First-principles data

When an O atom (bonded to 1 In, 1 Ga and 1 Zn; 3.51 Å from the defect) at interstitial H (charge -1; as a hydroxyl; nearest metals Ga at 2.6 Å, Ga at 2.6 Å, Zn at 3.1 Å, Zn at 3.1 Å and Zn at 3.2 Å) in amorphous phase of InGaZnO4 (3 K/ps quench) is calculated with r²SCAN (remark: not checked against measurements; a learned potential made the glass; metals trap two of the electrons, and in HSE06 such forms are almost never as stable as charge +1; includes a lasting rearrangement of the glass; without the cell's charged background, about 0.2 eV higher per unit of positive charge; with the core hole its sign may differ), the initial-state O 1s binding-energy shift (relative to its element's mean in the defect-free film) is -0.19 eV and the initial-state O 1s binding-energy shift (relative to the same atom without the defect) is 0.29 eV.